Simulation summary

formula  space group  case  method  remark  calculated energy band gap [eV]  measured
Mg2Cu3Bi  R-3m  -  HISS  -  0.0  -
Ba6MgZnO8  R32  -  GW (G₀W₀@r²SCAN)  -  3.5  -
vanadium(III) oxide chloride  C2/m  -  HSE06+D3(BJ)  doubtful  2.2  VOCl (Pmmn): band gap = 2.0 eV
Hg2AsI2  P-1  at 2 GPa  rVV10  -  1.0  -